(011)-oriented Ir3NiGe4 surface (space group Pm, #6), spin polarisation off | r2SCAN meta-GGA | surface energy: 1.4 J/m2
(010)-oriented BiPt40Fe15 surface (space group P1, #1) | r2SCAN meta-GGA | surface energy: 1.8 J/m2
UNb2O7 (space group Cmcm), (001) surface | r2SCAN meta-GGA | surface energy: 0.8 J/m2
TaW4 (space group I4/m), (210) surface | r2SCAN meta-GGA | surface energy: 3.7 J/m2
(11-22)-oriented CuSb surface (space group P6_3/mmc, #194) | DFT (PBEsol) | surface energy: 0.8 J/m2
(021)-oriented Pb2P3O10 surface (space group Cm, #8) | r2SCAN meta-GGA | surface energy: 0.4 J/m2
(01-12)-oriented RuZn9Mg17O27 surface (space group R3m, #160) | r2SCAN meta-GGA | surface energy: 1.0 J/m2
(105)-oriented ZnCu2O4 surface (space group I4_1/amd, #141) | r2SCAN+U+rVV10 (remark: may be polar) | surface energy: 1.1 J/m2
(0001)-oriented V2YK3O8 surface (space group P-3m1, #164) | r2SCAN meta-GGA (remark: may be polar) | surface energy: 0.8 J/m2
(11-2)-oriented IrMgLa2O6 surface (space group P2_1/c, #14) | r2SCAN meta-GGA | surface energy: 1.5 J/m2
(210)-oriented cubic perovskite TiPbO3 surface | r2SCAN+rVV10 | surface energy: 1.2 J/m2
(10-12)-oriented Y5Sb3 surface (space group P6_3/mcm, #193) | r2SCAN meta-GGA | surface energy: 0.9 J/m2
(110)-oriented NbSr2O4 surface (space group I4/mmm, #139) | r2SCAN meta-GGA | surface energy: 1.0 J/m2
(310)-oriented ZnCo2Zr2 surface (space group P4/mbm, #127) | r2SCAN meta-GGA | surface energy: 1.8 J/m2
(01-18)-oriented Hf2CN surface (space group R-3m, #166) | r2SCAN meta-GGA | surface energy: 1.8 J/m2
Y3Ge4 (space group Cmcm), (001) surface | r2SCAN meta-GGA (remark: perhaps lowered by a distortion) | surface energy: 0.9 J/m2
CaV3O8 (space group C2/m), (11-2) surface | r2SCAN+U | surface energy: 0.5 J/m2
(100)-oriented Sn3SiO5 surface (space group Cc, #9) | r2SCAN meta-GGA | surface energy: 0.3 J/m2
(31-1)-oriented AlLa2Ge2 surface (space group C2/c, #15) | r2SCAN+rVV10 | surface energy: 1.1 J/m2
(103)-oriented MoSi2-type Ni2Ta surface, spin polarisation off | r2SCAN meta-GGA | surface energy: 2.9 J/m2
(001)-oriented SnCdCu2SeS3 surface (space group Cm, #8) | r2SCAN+rVV10 | surface energy: 0.5 J/m2
(110)-oriented MnHf2 surface (space group I4/mcm, #140) | r2SCAN+rVV10 | surface energy: 2.2 J/m2
(114)-oriented Cu2MgGe2 surface (space group I4/mmm, #139) | r2SCAN meta-GGA | surface energy: 0.8 J/m2
(001)-oriented Pt7Mn3 surface (space group C2/m, #12) | r2SCAN meta-GGA | surface energy: 2.1 J/m2